Calculated properties

Calculations on the homogeneous gas-phase protolytic reaction between GeCl₄ and HCOOH producing GeCl₃OCHO and HCl with CCSD(T)//ωB97X-D3(BJ) (remark: the same calculation in ωB97M-V missed its lab check on activation energies; its basis overbinds saddles with such heavy atoms, so the barrier is probably too low) yield a H(TS) − H(separated reactants) at 298 K on the singlet (S = 0) surface of 79.7 kJ/mol.

Calculations on the Ge-N bond-breaking reaction in wet etching of an oxidized germanium nitride surface (modeled as the cluster Ge(OH)₃-NHGe(OH)₃) by aqueous HF₂⁻ (associative attack at 1 molar etchant, with 3 more water molecules included explicitly) with PBE0-D3(BJ)/SMD//B3LYP-D4 (remark: this method missed its lab check) yield a ΔG(separated reactants → reactant complex) at 25 °C of 8.7 kJ/mol, a ΔG for forming the first intermediate, an adduct, from the separate reactants at 25 °C of 3.1 kJ/mol, a relative free energy of the second transition structure (H transfer) at 25 °C, with the sum of the isolated reactants set to zero of 18.4 kJ/mol, a ΔG(IM2) relative to isolated reactants (adduct, T = 25 °C) of -19.3 kJ/mol, a ΔG(TS3, Ge–N cleavage) vs. separated reactants at 25 °C of 8.2 kJ/mol and a G_rel of the product complex (25 °C, reference: infinitely separated reactants) of -10.7 kJ/mol.